Calculated properties

Formula  Space group  System  Functional  Remark  Result
Cr2P  Fm-3m  -  r²SCAN  doubtful  orbital moment of the most magnetic element -0.004 μB
Li2MnBr2Cl2  Cmmm  1 + 1 superlattice  GGA-PBEsol  -  orbital moment of the most magnetic element 0.001 μB; Poisson's ratio (Hill average) 0.243; longitudinal speed of sound in a polycrystal 3.614 km/s; transverse speed of sound in a polycrystal 2.105 km/s; elastic Debye temperature 251.6 K
trigonal Fe4 Ga1 In1  P-3m1, trigonal  1/1 superlattice  GGA-PBEsol  -  orbital moment of the most magnetic element 0.052 μB; Poisson's ratio (Hill average) 0.350; longitudinal speed of sound in a polycrystal 5.137 km/s; transverse speed of sound in a polycrystal 2.470 km/s; elastic Debye temperature 352.0 K